Formula & Space group & Case & Method & Remark & Result \\
\hline
monoclinic ScAs3O9 & Cc & - & r2SCAN & - & maximum thickness-shear-mode (TSM) coupling coefficient k² 1.6 %; largest thin-film piezoelectric coefficient e31,f 0.22 C m⁻²; maximum energy harvesting figure of merit 0.67 GPa \\
cubic zinc hexafluorozirconate & - & mobile electrons & r2SCAN+SOC & The electrons are so heavy that they may hop rather than move in bands, which the calculation assumes & absolute Seebeck coefficient S(T = 300 K) at doping level N = 1e+18 cm⁻³ -867 μV/K; absolute Seebeck coefficient S(T = 300 K) at doping level N = 1e+19 cm⁻³ -669 μV/K; absolute Seebeck coefficient S(T = 300 K) at doping level N = 1e+20 cm⁻³ -470 μV/K; absolute Seebeck coefficient S(T = 300 K) at doping level N = 1e+21 cm⁻³ -271 μV/K \\